Computed values

Crystal & Space group & System & Functional & DOS within ~0.4 eV of E_F [states/eV per atom] \\
\hline
HfZrS₂Te₂ & Pm, no. 6 & As_S (site 2 of 4), 12.5% As-doped & r2SCAN+D3(BJ) & 0.177 \\